Calculated properties

Within B1WC, Pb4CdSeSTe3 (Cm) (remark: doubtful: it includes the strain energy of another functional's geometry) is found to have an E_mix (ref. Pb4CdSe2Te3 and Pb4CdS2Te3, both Cm) of 1.963 meV atom⁻¹.